Compound	Case	Functional	Result
gaseous Mo(NMe2)4	name: tetrakis(dimethylamido)molybdenum	ωB97X-D3(BJ)	distance from central Mo to ligand N 1.931 angstrom; θ_min(N–Mo–N) 108 deg; largest ∠N–Mo–N 110 deg
gas-phase protolysis MoO2Br2 + (CH3)3CNH2 → MoO2((CH3)3CNH)Br + HBr	-	ωB97X-D3(BJ)	new Mo–N bond length in the first product 1.90 angstrom; MBO of the newly formed Mo–N bond in product 1 1.09; Hirshfeld partial charge on the Mo atom of the first product 0.85 e; length of the newly formed H–Br bond in the second product 1.42 angstrom; H-Br Mayer BO (bond formed, product 2) 0.99
gaseous Mo(NtBu)2Me⁺	singlet, cation of: bis(tert-butylimido)(methyl)molybdenum	ωB97X-D3(BJ)	distance from central Mo to ligand N 1.694 angstrom; distance from central Mo to ligand C 2.085 angstrom; C–Mo–N interatomic angle 98 deg; ∠N–Mo–N 109 deg
gas-phase reaction MoH2Cp2 + Si(NH2)4 → MoH(NH2)Cp2 + SiH(NH2)3	second reactant: a molecular model of an amino group; surface modeled: silicon nitride	ωB97X-D3(BJ)	new Mo–N bond length in the first product 2.08 angstrom; MBO of the newly formed Mo–N bond in product 1 0.96; Hirshfeld partial charge on the Mo atom of the first product 0.47 e; length of the newly formed Si–H bond in the second product 1.49 angstrom; Si-H Mayer BO (bond formed, product 2) 0.95; Hirshfeld charge of the silicon atom in the second product 0.42 e